Simulation summary

Calculations on an O vacancy near the interface of monoclinic ZrO2(001) on amorphous SiO2 (5.9 Å into the monoclinic ZrO2 from interface 1, at a site bonded to 3 Zr) with HSE06 (remark: one site in one model; this method missed its lab check) yield an effective correlation energy U (charge +1) of 0.49 eV, an effective correlation energy U (charge 0) of 0.98 eV and an effective correlation energy U (charge -1) of 0.22 eV.
With HSE06 (relaxed in HSE06), we obtain for an O$_{2}$ molecule at an interstitial site in amorphous InGaZnO with an In:Ga:Zn ratio of 2:3:1 (mean over sites beside voids) (remark: a learned potential made the glass; not checked against measurements, and a related check on crystals missed) an effective correlation energy U of -0.13 eV.
Calculations on O at an interstitial site in low-density amorphous InGaZnO$_{4}$, ρ = 5.24 g cm⁻³ (at a site where it rests at charge 0 as a peroxide ion, with O bonded to Ga at 1.89 Å, Zn at 2.11 Å, and O bonded to Ga at 1.93 Å, Zn at 2.18 Å) with HSE06 (remark: a learned potential made the glass; not checked against measurements, and a related check on crystals missed; a single hole may be bound too weakly; one site in one model; a lower form of another sort isn't counted) yield an effective correlation energy U of -1.67 eV.
Calculations on an O vacancy near the interface of orthorhombic Hf0.5Zr0.5O2(100) on amorphous SiO2 (0.6 Å into the amorphous SiO2 from interface 1, at a site bonded to 1 Hf + 1 Si) with r2SCAN (remark: one site in one model; includes a wider rearrangement of the stack; not converged with the cell's size; the same calculation in HSE06 missed its lab check) yield an effective correlation energy U (charge +1) of -2.55 eV.
Calculations on a Si vacancy near the SiO$_{2}$/Si(001) interface (model 3) (8.8 Å into the Si from interface 2, at a site bonded to 4 Si) with HSE06 (remark: one site in one model; this method missed its lab check) yield an effective correlation energy U (charge +1) of 0.20 eV.
With TASK, we obtain for H interstitial near the nitrided SiO$_{2}$/4H-SiC interface on the polar faces (1.0 Å into the amorphous SiO2 from interface 2, the C face, (000-1), of 4H-SiC against nitrided SiO2, bonded to 1 O at charge +1, bonded to 1 O at charge -1) (remark: one site in one model; the H stays a proton, with its electrons on the stack's own atoms; the same calculation in HSE06 missed its lab check) an effective correlation energy U (charge 0) of 0.70 eV.
With HISS, we obtain for V_N defect in the interface region of Si$_{2}$N$_{2}$O on Si(001) (0.7 Å into the amorphous Si2N2O from interface 2, at a site bonded to 3 Si) (remark: one site in one model; the defect moves or rebonds away from this site; the same calculation in HSE06 missed its lab check) an effective correlation energy U (charge 0) of -0.14 eV.
Calculations on the N_O defect in a-Ga-Zn-O (Ga/Zn = 2/1) (at an O site originally bonded to Ga at 1.84 Å, Ga at 1.86 Å, Ga at 1.89 Å) with DD-PBE0 (remark: a learned potential made the glass; not checked against measurements, and a related check on crystals missed; a single hole may be bound too weakly; one site in one model) yield an effective correlation energy U of 0.42 eV.
Calculations on an O$_{2}$ molecule at an interstitial site in amorphous InGaZnO with an In:Ga:Zn ratio of 5:1:3 (at a site beside a void where it rests at charge 0 as a triplet O2 molecule, with O bonded to no metal, and O bonded to no metal) with r2SCAN (remark: a learned potential made the glass; not checked against measurements, and a related check on crystals missed; one site in one model) yield an effective correlation energy U of 0.38 eV.
Calculations on O vacancy near the amorphous Al$_{2}$O$_{3}$/amorphous InGaZnO$_{4}$ interface (1.6 Å into the amorphous InGaZnO4 from interface 2, at a site bonded to 2 In + 2 Zn) with HSE06 (remark: one site in one model; includes a wider rearrangement of the stack; not converged with the cell's size; a lower structure may be missing; this method missed its lab check) yield an effective correlation energy U (charge +1) of -1.06 eV.
With HSE06, we obtain for interstitial O in amorphous In-Ga-Zn oxide (In:Ga:Zn = 3:1:1) (at a site where it rests at charge 0 as a peroxide ion, with O bonded to Zn at 2.00 Å, In at 2.19 Å, In at 2.21 Å, and O bonded to In at 2.33 Å, In at 2.42 Å, Zn at 2.50 Å, In at 2.55 Å) (remark: a learned potential made the glass; not checked against measurements, and a related check on crystals missed; a single hole may be bound too weakly; one site in one model) an effective correlation energy U of -0.29 eV.
Calculations on an O-O dimer formed by self-trapped holes (peroxide, defect charge +2) in an amorphous oxide with cation ratio In:Ga:Zn = 2:1:1 (on atoms within a few Å of an O site at the top of the valence band, originally bonded to Ga at 1.84 Å, Zn at 1.87 Å, Zn at 1.89 Å) with HISS (remark: a learned potential made the glass; not checked against measurements, and a related check on crystals missed; a single hole may be bound too weakly; one site in one model) yield an effective correlation energy U of -0.49 eV.
With HSE06, we obtain for an interstitial O2 molecule in amorphous In-Zn oxide (In:Zn = 1:3) (at a site beside a void where it rests at charge 0 as a triplet O2 molecule, with O bonded to Zn at 2.23 Å, and O bonded to In at 2.48 Å) (remark: a learned potential made the glass; not checked against measurements, and a related check on crystals missed; one site in one model) an effective correlation energy U of 1.04 eV.
With HISS, we obtain for the N_O defect in a-In-Zn-O (In/Zn = 2/1) (at an O site originally bonded to In at 2.13 Å, In at 2.17 Å, In at 2.18 Å, In at 2.24 Å) (remark: a learned potential made the glass; not checked against measurements, and a related check on crystals missed; a single hole may be bound too weakly; one site in one model) an effective correlation energy U of -0.38 eV.
With r2SCAN, we obtain for V_O near the interfaces of a Hf$_{0.5}$Zr$_{0.5}$O$_{2}$/SiO$_{2}$ bilayer on Si(001) (0.8 Å into the amorphous SiO2 from interface 3, the second interface of SiO2 with Hf0.5Zr0.5O2, at a site bonded to 1 Hf + 1 Si + 1 Zr) (remark: one site in one model; the defect moves or rebonds away from this site; not converged with the cell's size; the same calculation in HSE06 missed its lab check) an effective correlation energy U (charge +1) of -1.19 eV.
Calculations on an O vacancy near the interface of Al2O3 on GaN(0001) (3.1 Å into the amorphous Al2O3 from interface 1, the Ga face, (0001), of GaN against Al2O3, at a site bonded to 3 Al) with HISS (remark: one site in one model; not converged with the cell's size; a lower structure may be missing; the same calculation in HSE06 missed its lab check) yield an effective correlation energy U (charge +1) of -0.27 eV.
With TASK, we obtain for O vacancy near the amorphous Al$_{2}$O$_{3}$/amorphous InGa$_{3}$Zn$_{2}$O$_{8}$ interface (3.2 Å into the amorphous Al2O3 from interface 1, at a site bonded to 4 Al) (remark: one site in one model; a lower structure may be missing; the same calculation in HSE06 missed its lab check) an effective correlation energy U (charge +1) of -0.29 eV.
Calculations on an O$_{2}$ molecule at an interstitial site in amorphous InGaZnO with an In:Ga:Zn ratio of 1:4:1 (at a site beside a void where it rests at charge 0 as a triplet O2 molecule, with O bonded to no metal, and O bonded to no metal) with HSE06 (relaxed in HSE06) (remark: a learned potential made the glass; not checked against measurements, and a related check on crystals missed; one site in one model) yield an effective correlation energy U of 0.46 eV.
Calculations on missing N atom near the interface of an Al$_{2}$O$_{3}$ film on Al$_{0.25}$Ga$_{0.75}$N(0001) (1.5 Å into the Al0.25Ga0.75N from interface 1, the Ga face, (0001), of Al0.25Ga0.75N against Al2O3, at a site bonded to 1 Al + 3 Ga) with HSE06 (remark: one site in one model; the defect moves or rebonds away from this site; this method missed its lab check) yield an effective correlation energy U (charge 0) of -0.84 eV.
Calculations on an O dangling bond (one Hf back-bond) near the a-HfO$_{2}$/1L-WS$_{2}$ interface (2.0 Å into the amorphous HfO2 from interface 1) with TASK (remark: one site in one model; the same calculation in HSE06 missed its lab check) yield an effective correlation energy U (charge 0) of 0.24 eV.
With HISS, we obtain for V_N defect in the interface region of Si$_{4}$O$_{5}$N$_{2}$ on Si(001) (1.9 Å into the amorphous Si4O5N2 from interface 2, at a site bonded to 3 Si) (remark: one site in one model; the defect moves or rebonds away from this site; a lower state of another sort isn't counted; the same calculation in HSE06 missed its lab check) an effective correlation energy U (charge 0) of -0.36 eV.
Calculations on an interstitial O2 molecule in amorphous In-Ga-Zn oxide (In:Ga:Zn = 3:1:2) (at a site beside a void where it rests at charge 0 as a triplet O2 molecule, with O bonded to Zn at 2.45 Å, and O bonded to no metal) with r2SCAN (remark: a learned potential made the glass; not checked against measurements, and a related check on crystals missed; one site in one model; includes a lasting rearrangement of the glass) yield an effective correlation energy U of -0.09 eV.
With TASK, we obtain for V_Si near the fully strained Si$_{0.5}$Ge$_{0.5}$/Si(001) heterointerface (2.1 Å into the Si0.5Ge0.5 from interface 1, at a site bonded to 2 Ge + 2 Si) (remark: one site in one model; a nearby site is lower; a lower state of another sort isn't counted; the same calculation in HSE06 missed its lab check) an effective correlation energy U (charge -1) of 0.02 eV.
With HSE06 (relaxed in HSE06), we obtain for interstitial O in amorphous In-Ga-Zn oxide (In:Ga:Zn = 1:3:6) (at a site where it rests at charge 0 as a peroxide ion, with O bonded to Ga at 2.25 Å, In at 2.27 Å, and O bonded to Ga at 1.92 Å, Zn at 2.03 Å, Zn at 2.27 Å) (remark: a learned potential made the glass; not checked against measurements, and a related check on crystals missed; one site in one model) an effective correlation energy U of -0.56 eV.